Q: What does LAK on r2SCAN geometries give for an O atom (bonded to 2 In and 1 Ga at 1.91 to 2.10 Å) in InGaZnO4 quenched into the amorphous state at 270 K ps⁻¹ (quenched structure 4, no defects) (remark: such values missed their lab check; a learned potential made the glass)?
A: The NQCC C_Q for ¹⁷O is 4.58 MHz.